First-principles data

r2SCAN+rVV10//rev-vdW-DF2 gives RuH2(ads) on Ru(0001) (remark: the same calculation in rev-vdW-DF2 missed its lab check) a formation energy (against Ru(s) and H2(g)) of 0.30 eV.